Computed values

gaseous SiCl2(SMe2), name: dichloro(dimethyl sulfide)silicon | PBE0-D3(BJ)//ωB97X-D3(BJ) (remark: not checked against measurements) | vertical ionization potential: 8.17 eV | IP_ad: 7.44 eV | EA_ad (anion is a loosely bound fragment complex): 0.77 eV | VDE (anion optimizes to a loose complex of fragments): 1.82 eV